First-principles data

| Compound | Symmetry | System | Functional | Result |
|---|---|---|---|---|
| H6O2ThBr6 | P321, no. 150 | - | DD-r²SCANH with spin-orbit coupling | theoretical Eg 6.28 eV |
| half-Heusler TiIrAs | F-43m | - | HSE06 hybrid DFT | theoretical Eg 1.55 eV |
| FeNa4O5 | I4, no. 79 | - | r²SCAN+U | formation energy from the elements -1.44 eV per atom |
| RbNbMoO4 | Pm | no spin | r²SCAN+rVV10 | formation energy from the elements -2.39 eV per atom |
| In5CoLa | P4/mmm, no. 123 | - | PBEsol+DMFT at 600 K with a fixed double counting | share of the density of states projected onto magnetic ions at the poorer gap edge in dynamical mean-field theory (0 if there is no gap or a wide band sets it) 0.0 % |
| PdRb3H5 | P4/mbm, no. 127 | - | DFT (PBE) | calculated density 3.26 g/cm³; decomposition energy (negative if stable) 7 meV per atom; E_coh 2.18 eV per atom |
| AlInHgTe4 | I-4, no. 82 | - | HSE06+D3 | theoretical Eg 1.88 eV |
| tantalum oxide dichloride (TaOCl2) | C2/m, no. 12 | - | vdW-DF3-opt2 | volume per atom 19.9 A^3/atom |
| Cs3SbS3 | R3c, no. 161 | - | DFT (PBE) | calculated density 3.53 g/cm³; decomposition energy (negative if stable) 13 meV per atom; E_coh 2.99 eV per atom |
| Ba2PbO6H6 | R-3, no. 148 | - | HSE06 hybrid DFT | theoretical smallest direct band-gap energy Eg,dir 4.50 eV |
| Sr2FeCrO5 | Ima2 | - | r²SCAN+U | volume per atom 13.3 A^3/atom |
| barium amide (Ba(NH2)2) | C2/m, no. 12 | gap: G0W0, wavelength: 589, thickness: 500 | r²SCAN with independent particles and G0W0's gap, where absorption reaches 1 per μm | photon energy at which the absorption coefficient reaches 1 μm⁻¹ 4.78 eV |